compound, case, method, remark, "height of the crossing point above the initial-state minimum in the configuration coordinate diagram, hole capture at q = +4 [eV]", "Marcus hole-capture barrier, q = +4 [eV]"
cubic In2O3, "substitutional Te impurity at the O site (Te_{O}), spin magnetic moments of 1 and 0 μB in charge states +5 and +4, respectively", DD-r²SCAN, "one charge is never the lowest (negative U); it has rearranged away from the named sites; an unsure charge correction; the host also self-traps holes; such barriers missed their lab check, and real ones can be far lower", 0.00, 0.00